## Li2MnSn3O8 (P21/c)
r2SCAN+U results
formation energy: -1.98 eV per atom

## LaNiO3 (Pnma)
r2SCAN+U results
formation energy: -2.48 eV per atom

## IF5 (I4)
r2SCAN+rVV10 results
formation energy: -1.72 eV per atom

## Mn2Ni3Ge3 (P63/mcm)
DFT-PBEsol results
formation energy: -0.16 eV per atom

## strontium nitride bromide (Sr2NBr) (R-3m)
DFT-HSE06 results
formation energy: -1.35 eV per atom

## CsZn2AuSe3 (P2221)
DFT-r2SCAN results
formation energy: -0.80 eV per atom

## double perovskite Mn2FeSbO6
r2SCAN+U results
formation energy: -1.83 eV per atom

## GdPd2Hg (Fm-3m)
DFT-PBE results
formation energy: -0.66 eV per atom

## palladium(II) chloride (PdCl2) (P-3)
r2SCAN+rVV10 results
formation energy: -0.63 eV per atom
measured: PdCl2 (phase not stated): formation enthalpy -180 kJ/mol (298 K)

## Cd2Pt2O7 (Fd-3m)
DFT-r2SCAN results
formation energy: -0.86 eV per atom

## LaSc2AcO6 (Pmc21)
DFT-PBE results
formation energy: -3.50 eV per atom

## MgMn2As2 (Cm)
DFT-r2SCAN results
formation energy: -0.46 eV per atom

## lithium tellurate (Li2TeO4) (Cmmm)
r2SCAN+rVV10 results
formation energy: -1.66 eV per atom

## GdNiAs (F-43m)
DFT-r2SCAN results
formation energy: -0.99 eV per atom

## TlCo4S4 (I4/m)
DFT-r2SCAN results
formation energy: -0.36 eV per atom

## Sr4AuN2I (R-3m)
DFT-r2SCAN results
formation energy: -1.02 eV per atom

## K7TaAs4 (Pmn21)
HSEsol results
formation energy: -0.54 eV per atom

## NiCoO(PO4) (C2/c)
DFT-r2SCAN results
formation energy: -1.75 eV per atom

## NaGaOS (Pmc21)
DFT-r2SCAN results
formation energy: -1.60 eV per atom

## Tl3Ag5Se4 (Pm), ISPIN = 1
DFT-PBE results
formation energy: -0.19 eV per atom

## Mg10Si2Sb2Te3 (C2)
DFT-PBE results
formation energy: -0.43 eV per atom

## calcium nitride (Ca3N2) (P-3m1)
DFT-r2SCAN results
formation energy: -0.87 eV per atom
measured: Ca3N2 (Ia-3): formation enthalpy -436 kJ/mol (298 K)

## LaAuO3 (Pbcm)
DFT-r2SCAN results
formation energy: -2.09 eV per atom

## Y2Co15Cu2 (C2/m)
DFT-r2SCAN results
formation energy: -0.06 eV per atom

## Sc2Co2Pb (P4/mbm), ISPIN = 1
DFT-r2SCAN results
formation energy: -0.12 eV per atom

## RbK3Pd2C4 (P3m1)
r2SCAN+rVV10 results
formation energy: -0.03 eV per atom

## NaAuSn (Pnma)
DFT-r2SCAN results
formation energy: -0.39 eV per atom

## MnHfTe3 (R-3)
r2SCAN+rVV10 results
formation energy: -0.74 eV per atom

## La2MgNiO6 (R-3)
DFT-PBE results
formation energy: -2.51 eV per atom

## BaAu2ThO4 (C2/m)
DFT-HSE06 results
formation energy: -2.18 eV per atom

## VTcCl6 (P31m)
r2SCAN+rVV10 results
formation energy: -1.38 eV per atom

## Li2SrZnN2 (R-3m)
DFT-r2SCAN results
formation energy: -0.51 eV per atom